Calculated properties

Formula  Space group  Case  Method  Distance between the Al-Sb neighbours that the load stretches most (at 0% tensile strain) [Å]  Distance between the Al-Sb neighbours that the load stretches most (at 1% tensile strain) [Å]  Distance between the Al-Sb neighbours that the load stretches most (at 2.5% tensile strain) [Å]  Distance between the Al-Sb neighbours that the load stretches most (at 5% tensile strain) [Å]  Distance between the Al-Sb neighbours that the load stretches most (at 7.5% tensile strain) [Å]  Distance between the Al-Sb neighbours that the load stretches most (at 10% tensile strain) [Å]
aluminum antimonide  F-43m, No. 216  stretched along [100], otherwise unconstrained  r2SCAN meta-GGA  2.674  2.678  2.683  2.694  2.706  2.720